DFT results

- orthorhombic Al3B5N8 in Amm2, at 6 GPa: r2SCAN+rVV10 direction-averaged hole mass m_h (harmonic mean) 1.025 m_e
- rhombohedral Cs2LiScCl6 in R-3m: DFT-PBE direction-averaged hole mass m_h (harmonic mean) 1.967 m_e
- orthorhombic SrCaC2O6 in Pmc21, (001) plane strained biaxially by +2.25%: r2SCAN+D4 (remark: doubtful) direction-averaged hole mass m_h (harmonic mean) 3.737 m_e
- willemite-II Si3N4 in I-43d, uniaxial [111] strain of +2.4%: DFT-PBE (remark: doubtful) direction-averaged hole mass m_h (harmonic mean) 1.332 m_e, ΔE vs. the undeformed cell 8.231 meV/atom
- monoclinic SiGe5N8 in Pm: DFT (LDA) direction-averaged hole mass m_h (harmonic mean) 1.494 m_e
- rhombohedral GeTe: DFT-PBEsol (remark: doubtful: the gap is so narrow that the bands may be inverted) direction-averaged hole mass m_h (harmonic mean) 0.121 m_e [expt.: hole mass 0.3 m_e (2e+20 carriers per cm³, density-of-states)]
- tetragonal Pb2TiHfO6 in P4/mmm, at 8 GPa: LDA+U direction-averaged hole mass m_h (harmonic mean) 0.413 m_e
- α-PbO2-type SnO2 in Pbcn: r2SCAN+rVV10 (remark: doubtful) direction-averaged hole mass m_h (harmonic mean) 2.185 m_e
- trigonal MgGeZnO3 in P3m1, keeping the MgCdZnO3 lattice: DFT (LDA) direction-averaged hole mass m_h (harmonic mean) 7.696 m_e
- cubic CsO4Cl in F-43m, uniaxial [110] strain of +0.5%: PBE+D3(BJ) (remark: doubtful) direction-averaged hole mass m_h (harmonic mean) 4.228 m_e
- orthorhombic NaLiB2F8 in Amm2, (010) plane strained biaxially by +0.5%: DFT-PBEsol (remark: doubtful) direction-averaged hole mass m_h (harmonic mean) 6.088 m_e
- monoclinic ScAlSi2O7 in C2, (100) plane strained biaxially by -1.5%: DFT-PBE direction-averaged hole mass m_h (harmonic mean) 2.286 m_e, ΔE vs. the undeformed cell 4.078 meV/atom, average in-plane stress (tensile positive) -3.780 GPa
- PbFCl in P63/mmc, +1% uniaxial strain along [0001], other dimensions held: SCAN direction-averaged hole mass m_h (harmonic mean) 0.899 m_e, ΔE vs. the undeformed cell 0.055 meV/atom, σ_uniaxial (tensile > 0) 0.482 GPa
- rhombohedral PbSnCSe in R3m, at 2 GPa: DFT-r2SCAN direction-averaged hole mass m_h (harmonic mean) 0.503 m_e
- trigonal Y2GaN3 in P3m1: DFT-PBEsol direction-averaged hole mass m_h (harmonic mean) 2.252 m_e
- rhombohedral K3Cu3As2 in R-3m, (0001) plane strained biaxially by -1.5%: DFT-PBE direction-averaged hole mass m_h (harmonic mean) 0.872 m_e, ΔE vs. the undeformed cell 1.675 meV/atom, average in-plane stress (tensile positive) -0.645 GPa
- GeSc2Se2Te2 in I-4m2: DFT-PBEsol (remark: doubtful: the gap is so narrow that the bands may be inverted) direction-averaged hole mass m_h (harmonic mean) 0.239 m_e
- orthorhombic Pb2ZrTiO6 in Amm2, (001) plane strained biaxially by +0.75%: DFT-PBE direction-averaged hole mass m_h (harmonic mean) 0.572 m_e
- GaTe, 2D sheet, +3% in-plane uniaxial strain perpendicular to the shortest lattice vector: DFT-PBE direction-averaged hole mass m_h (harmonic mean) 1.516 m_e, ΔE vs. the undeformed cell 5.128 meV/atom, 2D uniaxial stress σ (positive in tension) 1.525 N/m
- monoclinic KCr3O8 in C2/m, uniaxial [001] strain of +2%: DFT-PBE (remark: doubtful) direction-averaged hole mass m_h (harmonic mean) 2.614 m_e
- ScB5N6 in Amm2, on the lattice of AlB5N6: GFN1-xTB (tight binding) (remark: doubtful: it relaxed to a cell whose proportions differ from the given one's by over 8%) direction-averaged hole mass m_h (harmonic mean) 4.338 m_e
- zinc-blende InP in F-43m, -1% uniaxial strain along [111]: DFT-PBEsol direction-averaged hole mass m_h (harmonic mean) 0.117 m_e, ΔE vs. the undeformed cell 0.865 meV/atom, σ_uniaxial (tensile > 0) -1.070 GPa [expt.: unstrained InP (F-43m): hole mass 0.4 m_e (averaged)]
- GeSi2O6 in C2, +2.4% biaxial strain in the (001) plane, other dimensions held: DFT-PBEsol (remark: doubtful) direction-averaged hole mass m_h (harmonic mean) 3.457 m_e
- tetragonal HfZrGeSiS8 in I-4: DFT-PBE (remark: doubtful: the gap is so narrow that the bands may be inverted) direction-averaged hole mass m_h (harmonic mean) 0.595 m_e
- Lu2Sn2O7 in C2/m: optB88-vdW direction-averaged hole mass m_h (harmonic mean) 2.148 m_e
- monoclinic Al4PAs3 in Pm: PBE+D3(BJ) direction-averaged hole mass m_h (harmonic mean) 0.320 m_e
- cubic KCdF3 in Pm-3m, keeping the KZnF3 lattice: PBEsol+D3(BJ) (remark: doubtful) direction-averaged hole mass m_h (harmonic mean) 0.787 m_e
- Hg4Te2SeS in Cm: vdW-DF direction-averaged hole mass m_h (harmonic mean) 1.273 m_e
- monoclinic Al2Ga6Te3Se3S2 in Pm, at 4.5 GPa: r2SCAN+D3(BJ) direction-averaged hole mass m_h (harmonic mean) 0.296 m_e
- rhombohedral Ga7Te10 in R32: DFT (LDA) direction-averaged hole mass m_h (harmonic mean) 1.925 m_e
- monoclinic ZrTiN2O in Cc, (001) plane strained biaxially by -2%: DFT-PBE direction-averaged hole mass m_h (harmonic mean) 1.670 m_e, ΔE vs. the undeformed cell 12.39 meV/atom, average in-plane stress (tensile positive) -8.529 GPa
- orthorhombic SnGeSi2O8 in Imm2, uniaxial [010] strain of +1.5%: DFT-r2SCAN direction-averaged hole mass m_h (harmonic mean) 1.398 m_e, ΔE vs. the undeformed cell 2.570 meV/atom, σ_uniaxial (tensile > 0) 6.343 GPa